When NbWGe (space group P4/nmm) is calculated with DFT-PBEsol, the volume per atom is 16.2 Å³/atom.
We ran DFT-r2SCAN on MoNi9As2 (space group P4/mmm, No. 123) and found that its volume per atom is 11.4 Å³/atom.